Relaxed structures from a DFT study of C on Si's site at the Si core of the basal 90° Shockley partial in SiC (P63mc)

They can include metastable forms and reference structures, such as a clean host or a free molecule. Learned potentials proposed many of the starting structures, and made any amorphous part.

The defect in the dipole's cell (C449Si447, charge -1, net moment 1 μB), relaxed in r2SCAN:
896
Lattice="19.5304 -20.1947 -1.4829 17.7455 20.1947 1.5496 0 0 12.3107" pbc="T T T"
C 7.01 -2.982 -0.085
Si 5.332 -2.255 -0.103
C 19.107 -17.968 -0.028
Si 20.902 -17.345 -0.031
C 15.692 -15.423 -0.009
C 20.986 -15.45 -0.009
Si 17.463 -14.801 -0.006
Si 22.777 -14.825 -0.003
C 17.501 -12.907 0.015
C 22.816 -12.92 0.023
Si 15.735 -12.28 0.016
Si 21.042 -12.285 0.021
Si 26.39 -12.31 0.045
C 10.429 -10.424 0.024
C 15.736 -10.399 0.033
C 21.053 -10.39 0.04
Si 13.962 -9.784 0.034
Si 19.272 -9.759 0.041
Si 24.619 -9.743 0.048
C 8.648 -7.958 0.005
Si 10.419 -7.362 0.038
C 31.806 -5.297 0.031
Si 6.934 -4.856 -0.033
Si 28.177 -4.563 0.039
C 33.734 -2.804 0
C 28.154 -2.608 0.009
Si 31.967 -2.125 -0.013
C 26.4 -10.392 0.051
C 13.94 -7.903 0.051
C 19.249 -7.863 0.059
C 24.615 -7.828 0.062
C 29.971 -7.816 0.052
Si 15.695 -7.261 0.06
Si 21.022 -7.229 0.063
Si 26.398 -7.169 0.063
C 10.411 -5.512 0.061
C 15.642 -5.376 0.084
C 20.966 -5.339 0.083
C 26.382 -5.253 0.075
Si 12.138 -4.822 0.084
Si 17.391 -4.728 0.087
Si 22.737 -4.69 0.088
C 12.082 -2.935 0.131
C 17.275 -2.836 0.109
C 22.618 -2.8 0.112
Si 15.481 -2.219 0.121
Si 20.795 -2.187 0.109
Si 26.236 -2.069 0.114
C 15.253 -0.334 0.148
C 20.577 -0.305 0.126
Si 18.773 0.322 0.121
Si 10.319 -2.41 0.156
C 25.923 -0.217 0.24
Si 13.427 0.278 0.196
Si 24.1 0.364 0.152
C 9.896 -0.575 0.452
C 8.308 -0.56 1.101
C 29.562 -0.092 1.174
C 4.436 -2.877 1.448
Si 7.889 -2.394 1.441
C 2.931 -0.318 1.415
Si 4.758 0.292 1.366
Si 31.384 0.403 1.416
C 4.939 2.184 1.431
Si 6.778 2.769 1.438
Si 18.243 -17.333 1.512
C 23.659 -15.47 1.532
C 18.33 -15.44 1.53
Si 14.834 -14.779 1.533
Si 20.11 -14.812 1.534
Si 7.767 -7.356 1.538
C 7.779 -5.499 1.521
C 30.982 -2.724 1.533
Si 2.711 -2.214 1.453
Si 34.666 -2.179 1.532
Si 29.188 -1.986 1.47
C 34.886 -0.287 1.507
Si 36.684 0.335 1.511
C 31.595 2.282 1.508
Si 33.362 2.883 1.519
Si 28.183 2.963 1.504
C 6.821 4.678 1.494
C 28.191 4.831 1.529
Si 29.95 5.435 1.541
Si 10.429 10.448 1.544
C 15.798 12.314 1.531
C 21.099 12.281 1.534
Si 17.583 12.934 1.528
Si 22.872 12.883 1.535
Si 12.237 12.991 1.53
C 17.642 14.826 1.508
C 22.907 14.761 1.511
Si 14.094 15.496 1.506
Si 19.433 15.452 1.502
C 19.553 17.349 1.471
Si 17.808 17.998 1.474
C 14.859 -12.895 1.552
C 20.152 -12.912 1.556
C 25.489 -12.943 1.577
Si 13.091 -12.28 1.553
Si 18.383 -12.283 1.557
Si 23.713 -12.292 1.567
C 13.088 -10.411 1.569
C 18.389 -10.394 1.575
C 23.726 -10.387 1.583
Si 11.313 -9.814 1.566
Si 16.613 -9.767 1.576
Si 21.942 -9.752 1.582
Si 27.291 -9.74 1.593
C 11.301 -7.95 1.577
C 16.587 -7.876 1.595
C 21.927 -7.85 1.6
C 27.295 -7.813 1.599
Si 13.053 -7.302 1.592
Si 18.351 -7.243 1.601
Si 23.707 -7.205 1.603
Si 29.078 -7.158 1.59
C 13.017 -5.427 1.618
C 18.293 -5.356 1.622
C 23.664 -5.309 1.621
C 29.089 -5.227 1.578
Si 9.541 -4.921 1.601
Si 14.751 -4.754 1.627
Si 20.053 -4.713 1.625
Si 25.445 -4.637 1.622
Si 30.912 -4.633 1.566
C 19.931 -2.821 1.646
Si 18.125 -2.202 1.649
C 10.51 2.085 1.648
C 15.939 2.202 1.646
C 21.256 2.227 1.634
C 26.437 2.372 1.629
Si 12.304 2.771 1.646
Si 17.704 2.837 1.634
Si 23 2.867 1.63
C 12.237 4.674 1.603
C 17.616 4.726 1.607
C 22.926 4.754 1.603
Si 8.627 5.29 1.56
Si 14.022 5.334 1.601
Si 19.383 5.363 1.602
Si 24.672 5.416 1.589
C 8.637 7.223 1.555
C 13.992 7.243 1.577
C 19.34 7.257 1.58
C 24.646 7.291 1.575
C 29.955 7.31 1.561
Si 12.204 7.87 1.569
Si 17.56 7.88 1.576
Si 22.873 7.887 1.576
Si 28.182 7.91 1.563
C 12.206 9.784 1.551
C 17.55 9.772 1.556
C 22.858 9.761 1.561
Si 15.776 10.411 1.551
Si 21.09 10.393 1.555
Si 26.398 10.372 1.565
C 9.556 -3.09 1.666
C 14.65 -2.86 1.658
C 25.351 -2.742 1.651
Si 12.867 -2.262 1.679
Si 23.493 -2.155 1.651
C 17.918 -0.317 1.661
C 23.244 -0.278 1.683
Si 16.107 0.309 1.677
Si 21.435 0.336 1.66
C 12.576 -0.378 1.762
Si 26.656 0.527 1.844
Si 10.705 0.185 1.891
Si 7.491 0.206 2.748
Si 28.831 0.557 2.798
C 5.619 -0.361 2.877
C 19.103 -17.969 3.048
Si 20.9 -17.345 3.046
Si 6.934 -4.856 3.045
C 7.01 -2.982 2.993
Si 5.331 -2.255 2.975
C 32.21 -0.251 2.987
Si 2.071 0.321 2.964
Si 34.018 0.353 3.03
C 7.686 2.105 2.968
C 2.242 2.213 2.985
C 29.016 2.397 3.05
Si 4.056 2.827 2.978
Si 5.931 5.335 3.034
C 14.972 14.847 3.048
C 20.288 14.807 3.046
Si 22.069 15.42 3.041
Si 16.775 15.469 3.043
C 16.894 17.366 3.019
C 20.985 -15.451 3.069
C 15.691 -15.424 3.069
Si 17.463 -14.802 3.073
Si 22.776 -14.826 3.075
C 17.501 -12.908 3.093
C 22.816 -12.92 3.1
Si 15.737 -12.278 3.094
Si 21.042 -12.285 3.099
Si 26.39 -12.31 3.123
C 10.428 -10.425 3.101
C 15.736 -10.398 3.112
C 21.052 -10.39 3.117
C 26.399 -10.393 3.129
Si 13.962 -9.783 3.111
Si 19.272 -9.759 3.118
Si 24.62 -9.743 3.126
C 8.647 -7.958 3.083
C 13.94 -7.903 3.129
C 19.249 -7.863 3.137
C 24.615 -7.827 3.14
C 29.971 -7.817 3.13
Si 10.419 -7.362 3.115
Si 15.695 -7.261 3.137
Si 21.022 -7.229 3.141
Si 26.399 -7.168 3.141
C 10.411 -5.512 3.139
C 31.806 -5.303 3.105
Si 28.177 -4.554 3.11
C 33.727 -2.802 3.074
C 28.165 -2.577 3.076
Si 31.953 -2.134 3.062
C 34.206 2.242 3.057
Si 9.545 2.694 3.138
Si 30.769 2.941 3.052
C 9.529 4.628 3.118
C 14.936 4.711 3.146
C 20.278 4.736 3.144
C 25.551 4.819 3.13
C 30.817 4.816 3.079
Si 11.321 5.3 3.132
Si 16.712 5.354 3.141
Si 22.037 5.375 3.138
Si 27.31 5.439 3.085
C 11.311 7.224 3.11
C 16.671 7.253 3.118
C 21.998 7.263 3.118
C 27.3 7.308 3.097
Si 9.531 7.871 3.094
Si 14.885 7.876 3.113
Si 20.222 7.88 3.116
Si 25.525 7.898 3.11
C 9.537 9.794 3.083
C 14.881 9.776 3.093
C 20.208 9.766 3.097
C 25.513 9.763 3.105
Si 13.104 10.425 3.087
Si 18.439 10.404 3.092
Si 23.74 10.378 3.098
C 13.124 12.338 3.07
C 18.457 12.3 3.071
C 23.739 12.254 3.079
Si 20.234 12.917 3.069
Si 14.917 12.952 3.067
C 15.643 -5.376 3.161
C 20.966 -5.338 3.16
C 26.382 -5.249 3.152
Si 12.137 -4.822 3.161
Si 17.391 -4.728 3.165
Si 22.737 -4.689 3.164
C 12.082 -2.936 3.209
C 17.275 -2.835 3.187
C 22.619 -2.798 3.187
Si 10.319 -2.41 3.233
Si 15.481 -2.219 3.199
Si 20.795 -2.186 3.185
Si 26.22 -2.067 3.197
C 15.253 -0.334 3.225
C 20.578 -0.303 3.195
Si 18.774 0.322 3.194
Si 24.053 0.364 3.248
C 13.245 2.171 3.197
C 18.607 2.215 3.175
C 23.87 2.256 3.179
Si 15.021 2.819 3.18
Si 20.363 2.848 3.169
Si 25.581 2.953 3.164
C 25.838 -0.22 3.342
Si 13.428 0.278 3.273
C 9.896 -0.575 3.53
C 8.308 -0.56 4.178
C 29.606 -0.186 4.41
Si 4.757 0.292 4.444
C 4.435 -2.877 4.526
Si 7.889 -2.394 4.519
Si 2.71 -2.214 4.53
C 2.93 -0.318 4.493
Si 31.392 0.39 4.525
C 4.939 2.184 4.508
Si 6.778 2.768 4.516
C 19.552 17.35 4.549
C 18.007 19.893 4.531
Si 18.242 -17.333 4.59
C 23.658 -15.47 4.609
C 18.33 -15.441 4.608
Si 14.833 -14.78 4.611
Si 20.11 -14.812 4.611
C 14.859 -12.895 4.63
C 20.152 -12.912 4.633
Si 13.092 -12.278 4.632
Si 18.383 -12.283 4.635
Si 23.713 -12.292 4.645
C 13.088 -10.41 4.647
Si 11.312 -9.815 4.644
Si 7.767 -7.356 4.615
C 7.779 -5.499 4.598
Si 30.919 -4.647 4.644
C 30.992 -2.751 4.615
Si 34.659 -2.18 4.609
Si 29.198 -2.037 4.586
C 34.866 -0.287 4.578
Si 36.673 0.335 4.585
C 31.587 2.277 4.587
Si 33.358 2.881 4.598
Si 28.172 3.005 4.609
C 6.821 4.678 4.572
C 28.183 4.858 4.623
Si 8.627 5.29 4.638
Si 29.95 5.442 4.622
C 8.637 7.223 4.632
C 29.956 7.314 4.64
Si 12.204 7.87 4.646
Si 28.181 7.908 4.64
C 12.206 9.784 4.628
C 17.55 9.772 4.634
C 22.857 9.761 4.639
Si 10.429 10.447 4.621
Si 15.776 10.411 4.628
Si 21.09 10.393 4.633
Si 26.398 10.371 4.643
C 15.798 12.313 4.609
C 21.099 12.281 4.612
Si 17.583 12.934 4.606
Si 22.871 12.883 4.613
Si 12.238 12.988 4.606
C 17.642 14.826 4.585
C 22.907 14.761 4.589
Si 14.092 15.495 4.583
Si 19.432 15.452 4.579
Si 17.807 17.997 4.552
C 25.489 -12.943 4.654
C 18.389 -10.394 4.653
C 23.726 -10.387 4.66
Si 16.613 -9.766 4.654
Si 21.942 -9.752 4.66
Si 27.291 -9.739 4.671
C 11.301 -7.951 4.654
C 16.587 -7.876 4.673
C 21.927 -7.85 4.677
C 27.295 -7.813 4.677
Si 13.052 -7.302 4.67
Si 18.351 -7.242 4.679
Si 23.706 -7.205 4.681
Si 29.076 -7.157 4.667
C 13.017 -5.427 4.696
C 18.293 -5.355 4.699
C 23.663 -5.309 4.699
C 29.088 -5.223 4.655
Si 9.541 -4.921 4.679
Si 14.751 -4.754 4.705
Si 20.053 -4.712 4.703
Si 25.444 -4.639 4.701
C 9.556 -3.09 4.744
C 14.65 -2.86 4.736
C 19.932 -2.82 4.722
C 25.345 -2.746 4.732
Si 18.126 -2.201 4.726
Si 23.484 -2.153 4.732
C 17.919 -0.316 4.737
Si 21.415 0.336 4.741
C 10.51 2.085 4.725
C 15.939 2.202 4.723
C 21.249 2.228 4.714
C 26.434 2.38 4.708
Si 12.305 2.771 4.723
Si 17.704 2.836 4.712
Si 22.992 2.871 4.712
C 12.238 4.674 4.68
C 17.616 4.726 4.685
C 22.924 4.757 4.681
Si 14.022 5.334 4.679
Si 19.384 5.363 4.68
Si 24.671 5.42 4.669
C 13.992 7.242 4.655
C 19.341 7.257 4.658
C 24.646 7.293 4.653
Si 17.56 7.88 4.654
Si 22.873 7.887 4.654
Si 12.867 -2.262 4.757
C 12.576 -0.378 4.84
C 23.203 -0.279 4.769
Si 16.108 0.309 4.754
Si 26.614 0.529 4.938
Si 10.705 0.185 4.969
Si 7.491 0.206 5.825
C 5.619 -0.361 5.954
Si 2.067 0.321 6.04
Si 28.798 0.539 5.964
C 7.686 2.105 6.045
C 19.103 -17.969 6.126
Si 20.9 -17.345 6.123
C 20.985 -15.45 6.147
C 15.693 -15.424 6.147
Si 6.934 -4.856 6.122
C 7.01 -2.982 6.071
Si 5.332 -2.255 6.052
Si 31.955 -2.141 6.145
C 32.218 -0.256 6.084
Si 34.018 0.352 6.116
C 2.24 2.213 6.062
C 34.205 2.241 6.135
C 29.012 2.389 6.131
Si 4.055 2.827 6.056
Si 30.766 2.937 6.135
Si 5.931 5.335 6.112
C 13.124 12.336 6.148
C 18.456 12.3 6.148
Si 20.233 12.917 6.146
Si 14.917 12.951 6.144
C 14.971 14.847 6.125
C 20.287 14.807 6.123
Si 22.068 15.42 6.119
Si 16.773 15.469 6.12
C 16.889 17.367 6.095
Si 17.463 -14.802 6.15
Si 22.776 -14.826 6.152
C 17.501 -12.907 6.17
C 22.816 -12.92 6.178
Si 15.737 -12.278 6.172
Si 21.042 -12.285 6.177
Si 26.39 -12.31 6.201
C 10.428 -10.424 6.181
C 15.736 -10.397 6.189
C 21.052 -10.39 6.195
C 26.399 -10.392 6.206
Si 13.962 -9.783 6.19
Si 19.272 -9.759 6.196
Si 24.619 -9.743 6.203
C 8.647 -7.957 6.161
C 13.94 -7.903 6.207
C 19.249 -7.863 6.214
C 24.615 -7.827 6.217
C 29.97 -7.815 6.208
Si 10.419 -7.362 6.193
Si 15.695 -7.26 6.215
Si 21.022 -7.228 6.219
Si 26.398 -7.168 6.219
C 10.411 -5.512 6.217
C 15.643 -5.376 6.239
C 20.966 -5.338 6.238
C 26.381 -5.251 6.231
C 31.808 -5.31 6.186
Si 12.138 -4.822 6.239
Si 17.391 -4.727 6.242
Si 22.737 -4.689 6.244
Si 28.176 -4.558 6.196
C 33.728 -2.806 6.155
C 28.164 -2.587 6.17
Si 9.545 2.694 6.216
Si 20.361 2.849 6.25
Si 25.574 2.958 6.247
C 9.529 4.628 6.195
C 14.936 4.711 6.224
C 20.278 4.736 6.223
C 25.549 4.824 6.21
C 30.815 4.813 6.157
Si 11.321 5.3 6.21
Si 16.712 5.354 6.219
Si 22.037 5.376 6.218
Si 27.305 5.454 6.173
C 11.311 7.224 6.187
C 16.672 7.253 6.196
C 21.998 7.264 6.197
C 27.297 7.318 6.179
Si 9.531 7.871 6.172
Si 14.885 7.876 6.191
Si 20.223 7.88 6.194
Si 25.523 7.902 6.19
C 9.537 9.794 6.161
C 14.881 9.776 6.171
C 20.208 9.766 6.175
C 25.512 9.766 6.183
Si 13.104 10.424 6.164
Si 18.439 10.404 6.169
Si 23.739 10.379 6.176
C 23.739 12.255 6.157
C 12.082 -2.936 6.286
C 17.276 -2.835 6.264
C 22.616 -2.798 6.268
Si 10.319 -2.41 6.311
Si 15.481 -2.219 6.276
Si 20.792 -2.185 6.264
Si 26.211 -2.065 6.276
C 15.255 -0.333 6.303
C 20.568 -0.303 6.279
Si 18.769 0.322 6.275
Si 24.027 0.363 6.325
C 13.246 2.171 6.275
C 18.606 2.215 6.255
C 23.865 2.257 6.256
Si 15.021 2.819 6.258
C 25.793 -0.226 6.413
Si 13.428 0.279 6.351
C 9.897 -0.575 6.607
C 8.308 -0.56 7.256
Si 4.757 0.292 7.521
C 4.435 -2.877 7.603
Si 7.889 -2.394 7.596
Si 2.71 -2.214 7.607
C 2.929 -0.318 7.569
C 29.613 -0.185 7.57
Si 31.392 0.388 7.628
C 4.939 2.184 7.585
Si 6.778 2.768 7.594
C 6.821 4.678 7.649
C 19.55 17.35 7.626
Si 17.804 17.998 7.629
C 17.999 19.893 7.606
Si 18.244 -17.333 7.668
C 23.659 -15.47 7.687
C 18.33 -15.44 7.686
Si 14.835 -14.778 7.689
Si 20.111 -14.812 7.689
C 14.86 -12.894 7.707
C 20.153 -12.912 7.711
C 25.489 -12.943 7.732
Si 13.092 -12.278 7.709
Si 18.383 -12.283 7.713
Si 23.713 -12.292 7.722
C 13.088 -10.41 7.725
C 18.389 -10.394 7.731
C 23.726 -10.387 7.738
Si 11.313 -9.814 7.722
Si 16.613 -9.766 7.733
Si 21.942 -9.752 7.738
Si 27.291 -9.739 7.749
C 11.301 -7.95 7.732
Si 7.767 -7.356 7.693
Si 13.053 -7.302 7.748
Si 29.076 -7.156 7.747
C 7.779 -5.499 7.676
C 29.088 -5.222 7.738
Si 30.919 -4.647 7.723
C 30.993 -2.752 7.696
Si 34.659 -2.18 7.689
Si 29.199 -2.032 7.688
C 34.864 -0.287 7.662
Si 36.672 0.335 7.665
C 31.591 2.276 7.667
Si 33.359 2.881 7.677
Si 28.17 3.004 7.691
C 28.183 4.86 7.702
Si 8.627 5.29 7.716
Si 29.95 5.443 7.701
C 8.637 7.223 7.71
C 13.992 7.243 7.733
C 19.34 7.257 7.736
C 24.647 7.291 7.734
C 29.957 7.315 7.717
Si 12.204 7.87 7.724
Si 17.56 7.88 7.732
Si 22.873 7.887 7.733
Si 28.181 7.909 7.722
C 12.206 9.784 7.706
C 17.55 9.772 7.712
C 22.858 9.761 7.717
Si 10.428 10.448 7.699
Si 15.776 10.411 7.706
Si 21.09 10.393 7.711
Si 26.398 10.372 7.721
C 15.798 12.314 7.687
C 21.099 12.281 7.689
Si 17.582 12.934 7.684
Si 22.871 12.883 7.69
Si 12.238 12.985 7.685
C 17.641 14.827 7.663
C 22.907 14.761 7.667
Si 14.093 15.493 7.662
Si 19.431 15.453 7.657
C 16.587 -7.876 7.751
C 21.927 -7.849 7.755
C 27.295 -7.812 7.755
Si 18.351 -7.242 7.756
Si 23.706 -7.205 7.759
C 13.018 -5.427 7.774
C 18.293 -5.355 7.777
C 23.663 -5.309 7.777
Si 9.541 -4.921 7.757
Si 14.751 -4.754 7.782
Si 20.053 -4.712 7.781
Si 25.444 -4.637 7.781
C 9.556 -3.09 7.821
C 14.65 -2.86 7.813
C 19.932 -2.82 7.802
C 25.344 -2.745 7.812
Si 12.867 -2.262 7.835
Si 18.126 -2.201 7.805
Si 23.484 -2.151 7.811
C 17.918 -0.316 7.818
Si 16.107 0.309 7.833
Si 21.413 0.335 7.824
C 10.51 2.085 7.803
C 15.938 2.202 7.802
C 21.25 2.228 7.793
C 26.434 2.382 7.782
Si 12.305 2.771 7.801
Si 17.704 2.837 7.79
Si 22.995 2.87 7.793
C 12.238 4.674 7.758
C 17.616 4.726 7.763
C 22.925 4.756 7.762
Si 14.022 5.334 7.756
Si 19.383 5.363 7.758
Si 24.673 5.416 7.752
C 12.577 -0.378 7.917
C 23.197 -0.279 7.854
Si 10.705 0.185 8.046
Si 26.62 0.522 7.983
Si 7.491 0.206 8.903
C 5.619 -0.361 9.031
C 7.01 -2.982 9.148
Si 5.331 -2.255 9.13
Si 2.07 0.321 9.117
Si 28.788 0.555 9.121
C 7.686 2.105 9.123
C 2.242 2.213 9.139
Si 4.055 2.827 9.133
C 19.107 -17.968 9.203
Si 20.902 -17.345 9.201
C 15.694 -15.422 9.225
C 20.986 -15.45 9.224
Si 17.464 -14.801 9.229
Si 22.777 -14.825 9.23
C 17.501 -12.907 9.248
C 8.648 -7.957 9.238
Si 6.934 -4.856 9.2
C 33.728 -2.804 9.235
Si 31.953 -2.137 9.227
C 32.21 -0.255 9.184
Si 34.017 0.352 9.203
C 34.208 2.241 9.214
C 29.021 2.406 9.207
Si 30.772 2.941 9.212
C 30.819 4.817 9.235
Si 5.931 5.335 9.189
Si 9.531 7.871 9.249
C 9.537 9.794 9.238
C 14.881 9.776 9.248
Si 13.104 10.424 9.243
Si 18.438 10.404 9.247
C 13.124 12.336 9.227
C 18.456 12.3 9.226
C 23.739 12.254 9.234
Si 20.233 12.917 9.224
Si 14.917 12.951 9.223
C 14.971 14.847 9.204
C 20.287 14.807 9.201
Si 22.068 15.42 9.196
Si 16.773 15.469 9.198
C 16.889 17.367 9.174
C 22.816 -12.92 9.255
Si 15.736 -12.28 9.25
Si 21.042 -12.285 9.254
Si 26.39 -12.309 9.278
C 10.429 -10.423 9.258
C 15.736 -10.399 9.268
C 21.052 -10.39 9.272
C 26.4 -10.392 9.284
Si 13.962 -9.784 9.268
Si 19.272 -9.759 9.274
Si 24.62 -9.742 9.281
C 13.94 -7.903 9.285
C 19.249 -7.863 9.292
C 24.616 -7.826 9.295
C 29.971 -7.817 9.285
Si 10.42 -7.362 9.271
Si 15.695 -7.26 9.293
Si 21.022 -7.229 9.296
Si 26.4 -7.166 9.297
C 10.411 -5.511 9.294
C 15.643 -5.376 9.316
C 20.966 -5.339 9.316
C 31.807 -5.305 9.267
C 26.384 -5.247 9.31
Si 12.138 -4.822 9.317
Si 17.391 -4.728 9.32
Si 22.737 -4.689 9.322
Si 28.18 -4.548 9.281
C 17.275 -2.835 9.343
C 22.617 -2.799 9.347
C 28.172 -2.568 9.262
Si 20.794 -2.186 9.344
C 18.606 2.215 9.333
C 23.874 2.254 9.335
Si 9.545 2.694 9.294
Si 15.021 2.819 9.336
Si 20.362 2.848 9.328
Si 25.59 2.943 9.328
C 9.529 4.629 9.273
C 14.936 4.711 9.301
C 20.278 4.736 9.302
C 25.554 4.814 9.294
Si 11.321 5.3 9.287
Si 16.712 5.354 9.297
Si 22.036 5.376 9.296
Si 27.311 5.442 9.257
C 11.311 7.224 9.265
C 16.671 7.253 9.274
C 21.997 7.264 9.275
C 27.3 7.31 9.262
Si 14.885 7.876 9.268
Si 20.222 7.88 9.272
Si 25.525 7.899 9.269
C 20.208 9.766 9.253
C 25.513 9.764 9.261
Si 23.74 10.379 9.253
C 12.082 -2.936 9.364
Si 10.319 -2.41 9.389
Si 15.481 -2.219 9.354
Si 26.216 -2.052 9.352
C 15.254 -0.334 9.382
C 20.572 -0.304 9.363
Si 13.428 0.279 9.429
Si 18.771 0.322 9.356
Si 24.053 0.36 9.402
C 13.245 2.171 9.353
C 25.818 -0.221 9.491
C 9.896 -0.575 9.685
C 8.308 -0.56 10.333
C 2.93 -0.318 10.647
Si 4.758 0.292 10.599
Si 18.248 -17.331 10.746
C 4.436 -2.877 10.681
Si 7.889 -2.394 10.674
Si 2.711 -2.214 10.685
C 34.884 -0.287 10.735
Si 36.682 0.335 10.74
Si 31.394 0.405 10.731
C 4.939 2.184 10.663
C 31.603 2.285 10.744
Si 6.778 2.769 10.671
C 6.821 4.678 10.727
C 17.642 14.826 10.74
C 22.907 14.761 10.744
Si 14.092 15.495 10.741
Si 19.432 15.452 10.735
C 19.552 17.35 10.704
Si 17.807 17.997 10.707
C 18.005 19.893 10.681
C 23.659 -15.47 10.765
C 18.333 -15.439 10.764
Si 14.828 -14.789 10.766
Si 20.112 -14.811 10.767
C 14.855 -12.901 10.785
C 20.153 -12.912 10.789
C 25.49 -12.943 10.81
Si 13.091 -12.28 10.787
Si 18.384 -12.282 10.79
Si 23.713 -12.292 10.8
C 13.088 -10.411 10.802
C 18.389 -10.393 10.809
C 23.726 -10.387 10.815
Si 11.313 -9.814 10.8
Si 16.613 -9.766 10.81
Si 21.942 -9.752 10.815
Si 27.291 -9.739 10.826
C 11.301 -7.95 10.81
C 16.587 -7.876 10.829
C 21.927 -7.85 10.832
C 27.296 -7.813 10.832
Si 7.767 -7.356 10.771
Si 13.053 -7.302 10.825
Si 18.351 -7.243 10.834
Si 23.707 -7.205 10.837
Si 29.078 -7.157 10.823
C 7.779 -5.498 10.754
C 29.09 -5.226 10.814
Si 9.541 -4.921 10.834
Si 30.913 -4.632 10.8
C 30.982 -2.725 10.775
Si 34.666 -2.179 10.766
Si 29.186 -1.977 10.797
C 29.579 -0.075 10.815
Si 33.365 2.885 10.755
Si 28.194 2.98 10.774
C 12.237 4.674 10.836
C 17.616 4.726 10.841
C 22.925 4.755 10.838
C 28.194 4.842 10.792
Si 8.627 5.29 10.793
Si 14.022 5.334 10.834
Si 19.383 5.363 10.836
Si 24.672 5.417 10.827
Si 29.952 5.439 10.779
C 8.637 7.223 10.788
C 13.992 7.243 10.81
C 19.34 7.257 10.814
C 24.645 7.291 10.81
C 29.957 7.313 10.796
Si 12.204 7.87 10.802
Si 17.56 7.88 10.81
Si 22.873 7.887 10.81
Si 28.182 7.91 10.799
C 12.206 9.784 10.784
C 17.55 9.772 10.789
C 22.857 9.761 10.795
Si 10.429 10.448 10.777
Si 15.776 10.411 10.784
Si 21.09 10.393 10.788
Si 26.398 10.372 10.799
C 15.798 12.313 10.765
C 21.099 12.281 10.767
Si 17.582 12.934 10.761
Si 22.871 12.883 10.768
Si 12.238 12.988 10.765
C 13.017 -5.427 10.851
C 18.293 -5.355 10.855
C 23.664 -5.309 10.854
Si 14.751 -4.754 10.86
Si 20.053 -4.713 10.859
Si 25.444 -4.636 10.857
C 9.556 -3.09 10.899
C 14.65 -2.86 10.891
C 19.931 -2.821 10.88
C 25.349 -2.743 10.89
Si 12.867 -2.261 10.912
Si 18.126 -2.202 10.883
Si 23.491 -2.154 10.888
C 17.918 -0.316 10.897
C 23.222 -0.281 10.935
Si 16.107 0.309 10.911
Si 21.428 0.335 10.903
C 10.51 2.085 10.881
C 15.938 2.202 10.88
C 21.254 2.227 10.871
C 26.463 2.361 10.866
Si 12.304 2.771 10.879
Si 17.704 2.836 10.868
Si 22.999 2.868 10.866
C 12.576 -0.378 10.995
Si 10.705 0.185 11.124
Si 26.783 0.52 11.056
Si 7.491 0.206 11.981
C 5.619 -0.361 12.109
C 28.912 0.618 12.103
C 32.27 -0.251 12.244
Si 2.071 0.321 12.196
C 7.685 2.105 12.201
C 2.243 2.214 12.218
Si 4.056 2.827 12.211
Si 34.046 0.354 12.274
C 29.025 2.215 12.261
C 34.215 2.244 12.291
Si 30.759 2.91 12.283
C 30.805 4.796 12.311
Si 5.931 5.335 12.267
Si 27.309 5.447 12.326
C 11.311 7.224 12.343
C 27.298 7.314 12.335
Si 9.531 7.871 12.327
Si 14.885 7.876 12.346
Si 20.222 7.88 12.349
Si 25.524 7.901 12.345
C 9.537 9.794 12.316
C 14.881 9.776 12.326
C 20.208 9.766 12.33
C 25.512 9.765 12.338
Si 13.103 10.425 12.321
Si 18.439 10.404 12.325
Si 23.74 10.379 12.331
C 13.124 12.337 12.305
C 18.457 12.3 12.304
C 23.739 12.254 12.312
Si 20.234 12.917 12.301
Si 14.917 12.951 12.3
C 14.972 14.847 12.282
C 20.288 14.807 12.278
Si 22.069 15.42 12.274
Si 16.775 15.469 12.276
C 16.894 17.366 12.252
C 13.245 2.171 12.43
C 18.608 2.215 12.41
C 23.882 2.254 12.407
Si 9.545 2.694 12.371
Si 15.021 2.819 12.413
Si 20.364 2.848 12.404
Si 25.593 2.946 12.393
C 9.529 4.628 12.351
C 14.936 4.711 12.379
C 20.278 4.736 12.379
C 25.554 4.816 12.364
Si 11.321 5.3 12.365
Si 16.711 5.354 12.374
Si 22.036 5.375 12.372
C 16.671 7.253 12.351
C 21.997 7.263 12.352
C 18.007 19.893 13.761
